Computed values

According to ωB97M-V/C-PCM//B3LYP-D4, the aqueous cleavage of the Si-N bond of SiF3-NHSi(OH)3 (a cluster model of silicon nitride) by acid hydrolysis with H3O⁺ (3 further explicit waters, etchant at 1 mol/L, associative path) (remark: this method missed its lab check; the change with temperature is unreliable; ωB97M-V's Si-N barriers are far below those from measured etch rates) has a log10 of the Eyring rate constant per bond (s⁻¹) at 80 °C and 1 M etchant of -0.2 and a log10 of the Eyring rate constant per bond (s⁻¹) at 160 °C and 1 M etchant of 0.0. At the DLPNO-CCSD(T)/CBS//B3LYP-D4 plus ωB97M-V/SMD solvation level, the reaction in which water breaks the Si-F bond of aqueous Si(OH)3-F (no further explicit waters, etchant at 1 mol/L, associative path) (remark: this method missed its lab check; the change with temperature is unreliable) shows a log10 of the pseudo-first-order Eyring rate constant per bond in s⁻¹ at 80 °C in pure water of -9.0 and a log10 of the pseudo-first-order Eyring rate constant per bond in s⁻¹ at 160 °C in pure water of -6.0. According to ωB97M-V/C-PCM//B3LYP-D4, Ga-As bond breaking by HF(aq) in GaAs modeled as a Ga(OH)2(H2O)-AsH2 cluster (4 extra explicit H2O, [etchant] = 1 M, incoming ligand coordinates to the metal first) (remark: this method missed its lab check; the change with temperature is unreliable; the metal has fewer neighbors than in many solids, so may react far more easily than its film; the metal may hold too few waters; ωB97M-V's barriers on metals are below measured ones) has a log10 of the Eyring rate constant per bond (s⁻¹) at 80 °C and 1 M etchant of -0.8. According to ωB97M-V/C-PCM//B3LYP-D4, the Si–O bond-breaking reaction of the HF2⁻ anion with the zirconium silicate cluster SiF3-OZr(OH)3 in water (3 additional explicit water molecules, 1 M etchant, associative mechanism) (remark: this method missed its lab check; the change with temperature is unreliable; the metal has fewer neighbors than in many solids, so may react far more easily than its film; the metal may hold too few waters; forms with a further bridge, which can be much lower, were left out) has a log10 of the Eyring rate constant per bond (s⁻¹) at 80 °C and 1 M etchant of 5.4. According to r²SCAN-D4/SMD//B3LYP-D4, the aqueous-phase oxidation of Zn(OH)(H2O)2-TeH (a model cluster for ZnTe) with H2O2 at the Zn-Te bond (reactants plus 3 explicit H2O, etchant conc. 1 M, multistep oxidative route) (remark: this method missed its lab check; the change with temperature is unreliable; the metal has fewer neighbors than in many solids, so may react far more easily than its film; the metal may hold too few waters; ωB97M-V's barriers on metals are below measured ones) has a log10 of the Eyring rate constant per bond (s⁻¹) at 80 °C and 1 M etchant of 6.0. At the LC-ωPBE-D3(BJ)/SMD//B3LYP-D4 level, aqueous silicon–hydrogen bond oxidation in the SiH2(GeH3)–H cluster model of SiGe with H2SO5 as the oxidant (3 additional explicit water molecules, 1 M preassociated etchant, single-step oxidation) (remark: this method missed its lab check; the change with temperature is unreliable; B3LYP-D4 and ωB97M-V disagree, so the saddle may be misplaced) shows a log10 of the per-bond transition state theory rate in s⁻¹ at 80 °C with 1 M preformed etchant complex of -12.1 and a log10 of the per-bond transition state theory rate in s⁻¹ at 130 °C with 1 M preformed etchant complex of -9.9. According to r²SCAN-D4/SMD//B3LYP-D4, the breaking of the Ga-N bond in a cluster model of GaN, GaF2(H2O)-NHGa(OH)2(H2O), by HF with H3O⁺ participation in the aqueous phase (extra explicit H2O: 3, etchant: 1 mol/L, preassociated, pathway: metal binds incoming ligand first) (remark: this method missed its lab check; the change with temperature is unreliable; the metal has fewer neighbors than in many solids, so may react far more easily than its film; the metal may hold too few waters; ωB97M-V's barriers on metals are below measured ones; forms with a further bridge, which can be much lower, were left out) has a log10 of the per-bond transition state theory rate in s⁻¹ at 80 °C with 1 M preformed etchant complex of 3.9. According to ωB97M-V/C-PCM//B3LYP-D4, Ge-O bond breaking by F⁻(aq) in GeO2 modeled as a Ge(OH)3-OGe(OH)3 cluster (no further explicit waters, etchant at 1 mol/L, associative path) (remark: this method missed its lab check; the change with temperature is unreliable; the vibrations don't confirm a saddle; with so few waters the barrier may be far off) has a log10 of the Eyring rate constant per bond (s⁻¹) at 80 °C and 1 M etchant of 3.5. At the PBE0-D3(BJ)/SMD//B3LYP-D4 level, the aqueous cleavage of the Si-Si bond of SiH(SiH3)2-SiH3 (a cluster model of silicon) by F⁻ (4 further explicit waters, etchant at 1 mol/L, associative path) (remark: this method missed its lab check; the change with temperature is unreliable) shows a log10 of the Eyring rate constant per bond (s⁻¹) at 80 °C and 1 M etchant of -6.1. According to ωB97M-V/C-PCM//B3LYP-D4, the aqueous-phase reaction in which HO2⁻ oxidizes the Ge-Ge bond of the germanium model cluster Ge(OH)2F-GeH3 (reactants plus 3 explicit H2O, etchant conc. 1 M, multistep oxidative route) (remark: this method missed its lab check; the change with temperature is unreliable; probably too high, as this functional overestimates saddles with a long O-O bond; ωB97M-V's barriers for Ge and SiGe are far above those from measured etch rates) has a log10 of the Eyring rate constant per bond (s⁻¹) at 80 °C and 1 M etchant of 0.6. At the DLPNO-CCSD(T)/CBS//B3LYP-D4 plus ωB97M-V/SMD solvation level, the aqueous-phase oxidation of Ga(OH)2(H2O)-AsH2 (a model cluster for GaAs) with H2O2 at the Ga-As bond (reactants plus 3 explicit H2O, etchant conc. 1 M, multistep oxidative route) (remark: this method missed its lab check; the change with temperature is unreliable; B3LYP-D4 and ωB97M-V disagree, so the saddle may be misplaced; the metal has fewer neighbors than in many solids, so may react far more easily than its film; the metal may hold too few waters; ωB97M-V's barriers on metals are below measured ones) shows a log10 of the Eyring rate constant per bond (s⁻¹) at 80 °C and 1 M etchant of -4.8. At the r²SCAN-D4/SMD//B3LYP-D4 level, In-O bond breaking by H3PO4(aq) in In2O3 modeled as an In(OH)F(H2O)-OIn(OH)2(H2O) cluster (3 extra explicit H2O, [etchant] = 1 M, incoming ligand coordinates to the metal first) (remark: this method missed its lab check; the change with temperature is unreliable; the metal has fewer neighbors than in many solids, so may react far more easily than its film; the metal may hold too few waters; ωB97M-V's barriers on metals are below measured ones; forms with a further bridge, which can be much lower, were left out) shows a log10 of the Eyring rate constant per bond (s⁻¹) at 80 °C and 1 M etchant of 6.0 and a log10 of the Eyring rate constant per bond (s⁻¹) at 160 °C and 1 M etchant of 7.1. According to ωB97M-V/C-PCM//B3LYP-D4, HF2⁻-mediated Si–Ge bond breaking with NH4⁺ participation in the SiGe model compound SiH(OH)2-GeH3 in water (associative route in 1 M pre-associated etchant with 3 extra explicit solvent waters) (remark: this method missed its lab check; the change with temperature is unreliable; ωB97M-V's barriers for Ge and SiGe are far above those from measured etch rates) has a log10 of the per-bond transition state theory rate in s⁻¹ at 80 °C with 1 M preformed etchant complex of 2.2. At the r²SCAN-D4/SMD//B3LYP-D4 level, Al-Sb bond breaking by HCl(aq) in AlSb modeled as an AlCl2(H2O)-SbH2 cluster (3 more waters included explicitly, 1 mol dm⁻³ etchant with its components already associated, proceeds directly with no adduct) (remark: this method missed its lab check; the change with temperature is unreliable; the metal has fewer neighbors than in many solids, so may react far more easily than its film; the metal may hold too few waters; ωB97M-V's barriers on metals are below measured ones) shows a log10 of the per-bond transition state theory rate in s⁻¹ at 80 °C with 1 M preformed etchant complex of 3.4. At the PBE0-D3(BJ)/SMD//B3LYP-D4 level, the hydrolysis of the Ge-H bond of GeH2(GeH3)-H (a cluster model of germanium) by water assisted by H3PO4 in aqueous solution (3 extra explicit H2O, [etchant] = 1 M, direct route, no adduct) (remark: this method missed its lab check; the change with temperature is unreliable; ωB97M-V's barriers for Ge and SiGe are far above those from measured etch rates) shows a log10 of the Eyring rate constant per bond (s⁻¹) at 80 °C and 1 M etchant of -10.3 and a log10 of the Eyring rate constant per bond (s⁻¹) at 160 °C and 1 M etchant of -7.7. According to LC-ωPBE-D3(BJ)/SMD//B3LYP-D4, the aqueous-phase scission of the Si-O linkage by F⁻ in the Si(CH3)2(OH)-OSi(OH)3 cluster representing a low-κ organosilicate dielectric (3 additional explicit water molecules, 1 M etchant, associative mechanism) (remark: this method missed its lab check; the change with temperature is unreliable) has a log10 of the Eyring rate constant per bond (s⁻¹) at 80 °C and 1 M etchant of -1.4.